Sc2Cu2Hf2AsS7 in #11, middle dopant pair / r2SCAN+SOC (remark: doubtful: the cell, or its vacuum, may be too small for this result) / interaction energy of the pair (negative for attraction) -0.232 eV
BeAl6P2As5 in C2, close pair / HSE06 (remark: doubtful: it includes the strain energy of another functional's geometry) / interaction energy of the pair (negative for attraction) 0.028 eV
Zn4Ge4SiAs7 in P1, middle pair / HSE06 (remark: doubtful: it includes the strain energy of another functional's geometry) / interaction energy of the pair (negative for attraction) -0.040 eV
Ga14Se7Bi2Te12 in #1, distant dopant pair / GGA-PBEsol (remark: doubtful) / interaction energy of the pair (negative for attraction) -0.040 eV
Sc6WSi7 in #15, distant dopant pair / r²SCAN / interaction energy of the pair (negative for attraction) -0.150 eV
Sb12P2Se14Te7 in R3, far pair / r2SCAN+D3(BJ) / interaction energy of the pair (negative for attraction) 0.159 eV
ReGe5N6O3 in #1, dopants close together / GGA-PBEsol / interaction energy of the pair (negative for attraction) -1.458 eV
Zr2Co12GaSi6 in #1, middle dopant pair / HSE06 (remark: doubtful: it includes the strain energy of another functional's geometry) / interaction energy of the pair (negative for attraction) 0.899 eV
Sr4Sn2PO7 in Cm, close pair / SevenNet-0 (machine-learned potential) / interaction energy of the pair (negative for attraction) -2.613 eV
Ga11GeSe6S6 in #143, middle dopant pair / r2SCAN+rVV10 / interaction energy of the pair (negative for attraction) -0.969 eV
LaPd4Zn7Ga in #8, dopants close together / HSE06 (remark: doubtful: it includes the strain energy of another functional's geometry) / interaction energy of the pair (negative for attraction) -0.093 eV
Nb2Pt2S7Br in #8, distant dopant pair / HSE06+D3(BJ) (remark: doubtful: it includes the strain energy of another functional's geometry) / interaction energy of the pair (negative for attraction) 1.071 eV
Mg9AlPd4Cu2 in #1, dopants close together / PET-OMat-S (machine-learned potential) / interaction energy of the pair (negative for attraction) 0.070 eV
TaMo3Se7Cl in Cm, far pair / optB88-vdW (remark: doubtful: it includes the strain energy of another functional's geometry) / interaction energy of the pair (negative for attraction) -1.025 eV
Sr9LaPd4In2 in P1, middle pair / PET-MAD-S 1.6 (machine-learned potential) / interaction energy of the pair (negative for attraction) 0.010 eV
Nb7ReRh8 in #139, middle dopant pair / GGA-PBEsol (remark: doubtful) / interaction energy of the pair (negative for attraction) 0.144 eV